Simulation summary

With PBEsol at r2SCAN's lattice, we obtain for Li in an interstitial position ($\mathrm{Li_{i}}$) in α-quartz SiO$_2$ (space group P3$_2$21, trigonal) (charge +1, C2 symmetry, local vibrational mode: the only one, mostly of atoms other than the defect's Li, in a phonon gap) (remark: its lab check passed, but had no case like this) a harmonic wavenumber of 964 cm-1.